First-principles data

## hexagonal TaNb₂P₃ (No. 187), P_Nb⁰, supercell size: 24 atoms
DFT (PBE) results
mean radial displacement of the defect's first coordination shell (positive outward): 0.029 Å
displacement d_max of the most displaced host atom: 0.077 Å

## monoclinic Si₇Ge (No. 8), v_Ge⁰, supercell size: 32 atoms
DFT (r2SCAN) results
remark: doubtful: the cell, or its vacuum, may be too small for this result
mean radial displacement of the defect's first coordination shell (positive outward): 0.167 Å
displacement d_max of the most displaced host atom: 0.806 Å

## orthorhombic Ru₆Ga₅Al (No. 47), v_Ga⁰ (site 2 of 3), supercell size: 24 atoms
DFT (PBE) results
mean radial displacement of the defect's first coordination shell (positive outward): -0.033 Å
displacement d_max of the most displaced host atom: 0.070 Å

## CuAu-ordered InGaSb₂ (No. 115), Ga_In⁰, supercell size: 32 atoms
DFT (PBE) results
mean radial displacement of the defect's first coordination shell (positive outward): -0.128 Å
displacement d_max of the most displaced host atom: 0.128 Å

## monoclinic Ga₂Al₄As₂PSb₃ (No. 6), Al_As⁰ (site 2 of 2), supercell size: 48 atoms
DFT (PBEsol) results
mean radial displacement of the defect's first coordination shell (positive outward): 0.027 Å
displacement d_max of the most displaced host atom: 0.243 Å

## LiYS2 (R-3m), neutral Li vacancy, 28-atom cell
DFT (PBE) results
mean radial displacement of the defect's first coordination shell (positive outward): 0.073 Å
displacement d_max of the most displaced host atom: 0.084 Å

## trigonal Sn₃CGe₂ (No. 156), Ge_C⁰, supercell size: 24 atoms
DFT (PBEsol) results
mean radial displacement of the defect's first coordination shell (positive outward): 0.287 Å
displacement d_max of the most displaced host atom: 0.327 Å

## orthorhombic GeSi₃O₈ (No. 65), Ge_Si⁰ (site 1 of 2), supercell size: 24 atoms
DFT (PBE) results
mean radial displacement of the defect's first coordination shell (positive outward): 0.068 Å
displacement d_max of the most displaced host atom: 0.086 Å

## trigonal MgZnO₂ (No. 156), v_Zn⁰, supercell size: 36 atoms
DFT (PBEsol) results
mean radial displacement of the defect's first coordination shell (positive outward): 0.285 Å
displacement d_max of the most displaced host atom: 0.610 Å

## monoclinic Cu₃Se₂ (No. 8), Cu_Se⁰, supercell size: 30 atoms
DFT (PBEsol) results
mean radial displacement of the defect's first coordination shell (positive outward): 0.001 Å
displacement d_max of the most displaced host atom: 0.210 Å

## WMoO6 (P4mm), neutral O vacancy (next to 1 Mo), under -1.6% of biaxial strain in the (001) plane, 32-atom cell
DFT (PBEsol) results
mean radial displacement of the defect's first coordination shell (positive outward): 0.520 Å
displacement d_max of the most displaced host atom: 0.520 Å

## monoclinic WMoTe₄ (No. 11), v_W⁰, supercell size: 24 atoms
PBE+D3(BJ) results
mean radial displacement of the defect's first coordination shell (positive outward): -0.004 Å
displacement d_max of the most displaced host atom: 0.431 Å